First-principles data

Q: What does r2SCAN give for AgH₃C₅O₃S (space group P1̄)?
A: The elastic constant (C45) is 0.0 GPa, the elastic constant (C46) is 0.6 GPa and the elastic constant (C56) is 0.2 GPa.